Calculations on an O atom (bonded to 4 In at 2.06 to 2.23 Å) in amorphous In-Ga-Zn oxide (In:Ga:Zn = 4:1:1) (defect-free, quenched sample 6) with r2SCAN with semicore states (remark: such values missed their lab check; a learned potential made the glass) yield a C_Q (e²qQ/h) of ¹⁷O of 2.20 MHz.
With HSE06 on r2SCAN geometries, we obtain for an O atom (of a hydroxyl; neighbours In at 2.10 Å (which has 6 O), In at 2.12 Å (6 O); H at 0.982 Å; 0.98 Å from the defect) at interstitial H (charge +1; as a hydroxyl; nearest metals In at 2.5 Å, In at 2.5 Å, In at 2.6 Å, In at 2.9 Å and Ga at 3.0 Å) in non-crystalline In-Ga oxide of metal composition In:Ga = 2:1 (remark: such values missed their lab check; a learned potential made the glass; the sign means little, as η is near 1) a C_Q (e²qQ/h) of ¹⁷O of -4.91 MHz and an electric field gradient asymmetry parameter of 0.90.
Calculations on an O atom (bonded to 2 In and 1 Ga; 2.88 Å from the defect) at an O vacancy holding two H (charge 0; as two H on metals; the missing O was bonded to 3 Ga; nearest metals Ga at 1.6 Å, Ga at 2.1 Å, Ga at 2.4 Å, In at 3.3 Å and Ga at 3.4 Å) in amorphous In-Ga oxide (In:Ga = 1:1) with r2SCAN meta-GGA (remark: such values missed their lab check; a learned potential made the glass; includes a lasting rearrangement of the glass) yield a C_Q (e²qQ/h) of ¹⁷O of 5.71 MHz and an electric field gradient asymmetry parameter of 0.35.
With HSE06 on r2SCAN geometries, we obtain for an O atom (bonded to 2 In and 2 Zn; 2.60 Å from the defect) at interstitial H (charge -1; as a hydroxyl; nearest metals In at 2.3 Å, In at 2.5 Å, Zn at 2.5 Å, Zn at 2.6 Å and Zn at 2.7 Å) in amorphous phase of In-Ga-Zn-O with 2:1:3 cation stoichiometry (remark: such values missed their lab check; a learned potential made the glass; metals trap two of the electrons, and in HSE06 such forms are almost never as stable as charge +1) a C_Q (e²qQ/h) of ¹⁷O of -1.82 MHz.